Simulation summary

With SevenNet-0+D3(BJ) (machine-learned potential), we obtain for beta-ZnP2 (P21/c) a ΔEf of -0.22 eV per atom. Measurements on ZnP2 (phase not stated) find a formation enthalpy of -101.7 kJ/mol (298 K, relative to white phosphorus).
Calculations on Mn3K2Cs2O5 (P-1) with PBE+U yield a ΔEf of -1.68 eV per atom.